Calculated properties

r2SCAN gives a neutral S vacancy in chalcopyrite AgGaS2 [I-42d] (S-rich) a unrelaxed formation energy of 3.69 eV and a change of net moment of 0.0 μB. r2SCAN gives a neutral vacant sulfur site in wurtzite-stannite MgCu2SiS4 (Wyckoff position 2a at (0, 0.36, 0.89), S-rich limit) a unrelaxed formation energy of 4.09 eV and a change of net moment of 0.0 μB. r2SCAN gives a neutral La vacancy in LaCuOS [P4/nmm] (La-rich) a unrelaxed formation energy of 11.39 eV. r2SCAN predicts that a neutral Si vacancy in breyite (CaSiO3) [P-1] (site 2i at 0.27 0.77 0.98, Si-rich) has a unrelaxed formation energy of 15.64 eV and a change of net moment of 2 μB. r2SCAN predicts that a neutral vacant lanthanum site in CoLaC2 [Cc, #9] (La-rich chemical potentials) has a unrelaxed formation energy of 5.05 eV. r2SCAN predicts that a neutral vacant antimony site in arsenopyrite-type RuSbTe [P21/c, #14] (Sb-rich chemical potentials) has a unrelaxed formation energy of 3.75 eV and a change of net moment of 0.9 μB. r2SCAN predicts that a neutral O vacancy in BaTa2O6 [Pbam] (site 4h at 0.2 0.54 0.5, O-rich) has a unrelaxed formation energy of 6.21 eV and a change of net moment of 0.0 μB. r2SCAN+rVV10 gives a neutral vacant silver site in GaCd2AgTe4 [I-42m, #121] (Ag-rich chemical potentials) a unrelaxed formation energy of 0.96 eV.